{"formula": "hafnium(IV) silicate (HfSiO4)", "sg": "I4_1/amd, No. 141", "case": "substitutional H impurity at the O site", "xc": "HSE", "r_min(H–Si), charge state q = +1 [Å]": 1.53, "Δr(H) from the lattice site, q = +1 [Å]": 0.23, "r_min(H–Hf), charge state q = -1 [Å]": 1.92, "Δr(H) from the lattice site, q = -1 [Å]": 1.10}
{"formula": "diamond cubic elemental silicon", "sg": "Fd-3m, No. 227", "case": "substitutional H impurity", "xc": "DD-RSH-CAM", "r_min(H–Si), charge state q = +1 [Å]": 1.50, "Δr(H) from the lattice site, q = +1 [Å]": 0.94, "r_min(H–Si), charge state q = 0 [Å]": 1.50, "Δr(H) from the lattice site, q = 0 [Å]": 0.96, "r_min(H–Si), charge state q = -1 [Å]": 1.57, "Δr(H) from the lattice site, q = -1 [Å]": 1.05}